DFT results

According to r²SCAN+rVV10//rev-vdW-DF2, NH3 on the mixed aluminum/cobalt-terminated CoAl (110) surface (remark: the same calculation in rev-vdW-DF2 missed its lab check on binding energies; the slab's lower magnetic state isn't used) has a G_ads (harmonic), 10 Pa, 200 °C of 0.03 eV, a G_ads (harmonic), 10 Pa, 300 °C of 0.25 eV and a G_ads (harmonic), 10 Pa, 400 °C of 0.47 eV.

According to r²SCAN+rVV10//rev-vdW-DF2, CH3* on Ru(10-11) (remark: the same calculation in rev-vdW-DF2 missed its lab check on binding energies) has a G_ads (harmonic), 10 Pa, 200 °C of -1.45 eV, a G_ads (harmonic), 10 Pa, 300 °C of -1.20 eV and a G_ads (harmonic), 10 Pa, 400 °C of -0.96 eV.

According to rev-vdW-DF2, SiBr4* on tetragonal MoSi2(110) (Mo/Si termination) (remark: this method missed its lab check on binding energies) has a G_ads (harmonic), 10 Pa, 200 °C of -1.27 eV, a G_ads (harmonic), 10 Pa, 300 °C of -1.03 eV and a G_ads (harmonic), 10 Pa, 400 °C of -0.78 eV.

At the rev-vdW-DF2 level, the SiH4 adsorbate on a Ni/Si-terminated NiSi(010) slab (bulk axes b < a < c) (remark: this method missed its lab check on binding energies; some starts fell apart, so it may be short-lived) shows a G_ads (harmonic), 10 Pa, 200 °C of 0.34 eV, a G_ads (harmonic), 10 Pa, 300 °C of 0.57 eV and a G_ads (harmonic), 10 Pa, 400 °C of 0.81 eV.

According to r²SCAN+rVV10//rev-vdW-DF2, SiI3CH3 adsorbed on C49 TiSi2(021) with Si termination (a < c < b setting) (remark: the same calculation in rev-vdW-DF2 missed its lab check on binding energies) has a G_ads (harmonic), 10 Pa, 200 °C of 0.82 eV, a G_ads (harmonic), 10 Pa, 300 °C of 1.09 eV and a G_ads (harmonic), 10 Pa, 400 °C of 1.35 eV.

At the rev-vdW-DF2 level, Zn(C2H5)(acac)* on Ir(111) (acac: acetylacetonate) (remark: this method missed its lab check on binding energies) shows a G_ads (harmonic), 10 Pa, 200 °C of -0.96 eV, a G_ads (harmonic), 10 Pa, 300 °C of -0.62 eV and a G_ads (harmonic), 10 Pa, 400 °C of -0.28 eV.

At the optB88-vdW//rev-vdW-DF2 level, adsorbed 1,3-C6H8 (cyclohexadiene) on Mo(111) (chd: 1,3-cyclohexadiene) (remark: the same calculation in rev-vdW-DF2 missed its lab check on binding energies) shows a G_ads (harmonic), 10 Pa, 200 °C of -1.07 eV, a G_ads (harmonic), 10 Pa, 300 °C of -0.79 eV and a G_ads (harmonic), 10 Pa, 400 °C of -0.51 eV.

At the optB88-vdW//rev-vdW-DF2 level, CF2O adsorbed on Rh(111) (remark: the same calculation in rev-vdW-DF2 missed its lab check on binding energies) shows a G_ads (harmonic), 10 Pa, 200 °C of 0.66 eV, a G_ads (harmonic), 10 Pa, 300 °C of 0.92 eV and a G_ads (harmonic), 10 Pa, 400 °C of 1.18 eV.